Calculated properties

r2SCAN+rVV10 predicts that CdAs (space group P42/mnm) has a ρ of 5.91 g/cm³, a decomposition energy ΔE$_d$ (compound minus competing phases) of 25 meV per atom and an E$_{coh}$ per atom of 2.32 eV/atom. When CdAs (orthorhombic, Pbca) is measured, the density is 6.63 g/cm³.
DFT (PBE) predicts that Ta$_3$U$_2$Si$_4$ (space group P2$_1$/c) has a ρ of 11.76 g/cm³, a decomposition energy ΔE$_d$ (compound minus competing phases) of -19 meV per atom, an E$_{coh}$ per atom of 6.65 eV/atom and an electronic DOS g(E$_F$) of 1.36 per eV per atom.
r2SCAN meta-GGA predicts that Be11Al2C7 (space group R3m) has a ρ of 2.60 g/cm³, a decomposition energy ΔE$_d$ (compound minus competing phases) of 43 meV per atom and an E$_{coh}$ per atom of 5.35 eV/atom.
r2SCAN+rVV10 gives kesterite SnZnCu$_2$Se$_4$ (space group I-4) a ρ of 5.72 g/cm³, a decomposition energy ΔE$_d$ (compound minus competing phases) of 8 meV per atom and an E$_{coh}$ per atom of 3.49 eV/atom. Experimentally, it has a density of 5.67 g/cm³.
r2SCAN meta-GGA gives CuAgF$_5$ (space group C2/c) a ρ of 4.79 g/cm³, a decomposition energy ΔE$_d$ (compound minus competing phases) of -7 meV per atom and an E$_{coh}$ per atom of 3.12 eV/atom.
r2SCAN meta-GGA gives Fe$_3$Mn$_3$SiP$_2$ (space group P-6) a ρ of 6.72 g/cm³, a decomposition energy ΔE$_d$ (compound minus competing phases) of -18 meV per atom, an E$_{coh}$ per atom of 4.40 eV/atom and an electronic DOS g(E$_F$) of 0.24 per eV per atom.
r2SCAN+rVV10 gives TlPdZrLi (space group F-43m) a ρ of 9.81 g/cm³, a decomposition energy ΔE$_d$ (compound minus competing phases) of 14 meV per atom and an E$_{coh}$ per atom of 4.07 eV/atom.
r2SCAN meta-GGA gives TmRbO$_2$ (space group R-3m) a ρ of 7.26 g/cm³ and a decomposition energy ΔE$_d$ (compound minus competing phases) of -102 meV per atom.
r2SCAN meta-GGA gives CuLi$_2$AsO$_4$ (space group Pc) a ρ of 4.12 g/cm³ and an E$_{coh}$ per atom of 4.28 eV/atom.
DFT (PBE) gives RbSbF$_6$ (space group Fm-3m) a ρ of 2.47 g/cm³, a decomposition energy ΔE$_d$ (compound minus competing phases) of -252 meV per atom and an E$_{coh}$ per atom of 3.85 eV/atom.
r2SCAN+U gives RuScMn$_2$O$_6$ (space group R3) a ρ of 5.24 g/cm³ and a decomposition energy ΔE$_d$ (compound minus competing phases) of 71 meV per atom.
DFT (PBE) gives IrNb$_2$B$_2$ (space group Cmmm) a ρ of 10.99 g/cm³, an E$_{coh}$ per atom of 7.46 eV/atom and an electronic DOS g(E$_F$) of 0.47 per eV per atom.
r2SCAN+U gives K2FeF4 (space group I4/mmm) a ρ of 3.11 g/cm³ and a decomposition energy ΔE$_d$ (compound minus competing phases) of -5 meV per atom.
r2SCAN meta-GGA gives LiSbO3 (space group Pnna) a ρ of 5.42 g/cm³, a decomposition energy ΔE$_d$ (compound minus competing phases) of -51 meV per atom and an E$_{coh}$ per atom of 4.38 eV/atom.
r2SCAN meta-GGA predicts that PbCuPr (space group P6$_3$/mmc) has a ρ of 9.15 g/cm³, a decomposition energy ΔE$_d$ (compound minus competing phases) of 45 meV per atom and an electronic DOS g(E$_F$) of 0.22 per eV per atom.
r2SCAN meta-GGA gives Nb3Al2N (space group P4132) a ρ of 6.61 g/cm³, a decomposition energy ΔE$_d$ (compound minus competing phases) of -38 meV per atom, an E$_{coh}$ per atom of 6.01 eV/atom and an electronic DOS g(E$_F$) of 0.33 per eV per atom. In the lab, it shows a density of 6.61 g/cm³ (cubic, X-ray density from lattice parameter).
r2SCAN+U+rVV10 gives CsNiWCl6 (space group P312) a ρ of 3.63 g/cm³ and a decomposition energy ΔE$_d$ (compound minus competing phases) of 34 meV per atom.
r2SCAN+rVV10 predicts that AuPtTlS$_2$ (space group Pnma) has a ρ of 9.62 g/cm³, a decomposition energy ΔE$_d$ (compound minus competing phases) of 43 meV per atom and an E$_{coh}$ per atom of 4.05 eV/atom.
r2SCAN meta-GGA predicts that GaIr$_3$Mg$_2$ (space group P-3m1) has a ρ of 13.49 g/cm³, an E$_{coh}$ per atom of 5.06 eV/atom and an electronic DOS g(E$_F$) of 0.35 per eV per atom.
DFT (PBE) gives Cu$_3$Na$_3$As$_2$ (space group R-3m) a ρ of 4.25 g/cm³ and an E$_{coh}$ per atom of 2.77 eV/atom.
r2SCAN+U+rVV10 predicts that Ti$_4$ScCl$_{10}$ (space group P1) has a ρ of 2.88 g/cm³ and a decomposition energy ΔE$_d$ (compound minus competing phases) of 29 meV per atom.
r2SCAN meta-GGA predicts that AlMgLu (space group P-62m) (non-spin-polarized) has a ρ of 5.60 g/cm³, an E$_{coh}$ per atom of 3.50 eV/atom and an electronic DOS g(E$_F$) of 0.178 per eV per atom.
r2SCAN meta-GGA gives SnK$_3$RbO$_3$ (space group P1) a ρ of 2.95 g/cm³, a decomposition energy ΔE$_d$ (compound minus competing phases) of 59 meV per atom and an E$_{coh}$ per atom of 3.29 eV/atom.
r2SCAN meta-GGA predicts that ordered Na$_{0.4}$Li$_{0.6}$N$_3$ (space group P-1) has a ρ of 1.92 g/cm³, a decomposition energy ΔE$_d$ (compound minus competing phases) of 39 meV per atom and an E$_{coh}$ per atom of 4.08 eV/atom.